Computed values

| crystal | space group | case | method | result |
|---|---|---|---|---|
| Al$_2$Ag$_2$TeS$_3$ | C2 | Te-on-Al antisite defect (Te$_\text{Al}$) | r2SCAN with HSE06 band edges | unpaired-electron count n$_{unp}$ at a net charge of +1 0.00; unpaired-electron count n$_{unp}$ at a net charge of 0 1; unpaired-electron count n$_{unp}$ at a net charge of -1 0.00; unpaired-electron count n$_{unp}$ at a net charge of -2 1 |
| Ga$_4$MgO$_7$ | C2/c | Zn incorporated on the Ga sublattice (Zn$_\text{Ga}$), site 8f at 0.12 0.44 0.71 | r2SCAN with HSE06 band edges | photoluminescence linewidth at room temperature for recombination of a conduction-band electron with the defect in charge state 0 0.64 eV |
| RuSnFeO$_6$ | P4$_2$nm | - | r²SCAN | total magnetic moment per atom 0.22 μ_B/atom |
| Rb$_3$Sb$_2$Br$_9$ | P$\bar{3}$m1 | (10$\bar{1}$0)-oriented surface, half a layer of RbBr termination above 2 Br, from the bulk band edges | HSE | E$_{vac}$ − E$_{CBM}$ 3.33 eV |